Crystal	System	Method	Remark	Result
hydrogen-terminated Si(001)-2×1 surface with SB steps in the non-rebonded configuration	reaction Si2H6(g) + H* → Si2H5* + H2(g) (exchange with a surface group; the molecule's Si atom gives one of its own H atoms to the leaving group, and takes the surface's) at a surface Si atom at a step's edge, surface cell area 4.73 nm²	transition-state theory on ωB97M-V//r²SCAN+rVV10	not checked against measurements	log10 of the reaction rate per free site in s⁻¹ from the gas at 1 Torr and 400 °C -9.8; log10 of the reaction rate per free site in s⁻¹ from the gas at 1 Torr and 600 °C -6.6; log10 of the reaction rate per free site in s⁻¹ from the gas at 1 Torr and 800 °C -4.5; log10 of the reaction rate per free site in s⁻¹ from the gas at 1 Torr and 1000 °C -3.1; log10 k<sub>ads</sub>→TS (k in s⁻¹) at 400 °C -2.5; log10 k<sub>ads</sub>→TS (k in s⁻¹) at 600 °C 1.2
alpha-cristobalite SiO<sub>2</sub> (101) surface, single silanol coverage 4.9 /nm²	reaction O-ZrCl3* + NH3 → O-ZrCl2(NH2)* + HCl (co-reactant's ligand exchange; following O-H* + ZrCl4 → O-ZrCl3* + HCl; the grafted Zr is bonded to one O and one OH of the surface), surface cell area 1.63 nm²	transition-state theory on r²SCAN+rVV10	this method missed its lab check on barriers; the products lie above the transition state	log10 of the reaction rate per free site in s⁻¹ from the gas at 1 Torr and 300 °C -2.2; log10 of the reaction rate per free site in s⁻¹ from the gas at 1 Torr and 400 °C -1.5; log10 k<sub>ads</sub>→TS (k in s⁻¹) at 100 °C -8.9; log10 k<sub>ads</sub>→TS (k in s⁻¹) at 200 °C -4.2; log10 k<sub>ads</sub>→TS (k in s⁻¹) at 300 °C -1.1; log10 k<sub>ads</sub>→TS (k in s⁻¹) at 400 °C 1.1